Calculated properties

ωB97X-D3(BJ) gives the gas-phase ligand exchange Ir(acac)(cod) + Al(CH3)3 → Ir(CH3)(cod) + Al(acac)(CH3)2 (acac: acetylacetonate, cod: 1,5-cyclooctadiene) a reaction entropy at 298 K and 1 bar of 12.5 J/(mol K) and a zero-point contribution to the reaction enthalpy of 0.5 kJ/mol.
r²SCAN+rVV10 gives Sr_Al in cubic In3AlAs4 in P-43m, #215 (alloy with an ordered atomic arrangement) a Bader charge of the Sr atom (defect charge -1) of 1.42 e.
HSE06//r²SCAN+rVV10 predicts that the removal of one surface atom as ZrF4(g) on bare ZrO2(001) (monoclinic, rearranged, 8.4 O replaced per nm², 2 F added per O removed) (1.07 nm² supercell) (remark: not checked against measurements; a rebuilt layer, which a real surface needn't reach; an upper bound) has a removal energy (at the easiest site found, with any ligands taken from the surface) of 2.08 eV.
G0W0@ωB97X-D3(BJ)//ωB97X-D3(BJ) gives gaseous Bi(vinyl)3 (name: trivinylbismuth) a binding energy of occupied level 1 (counted from the highest, with levels of like energy grouped) of 8.8 eV.